Computed values

According to r2SCAN+U, NbAlMn2O6 (No. 146) has a formation energy from the elements of -2.72 eV per atom.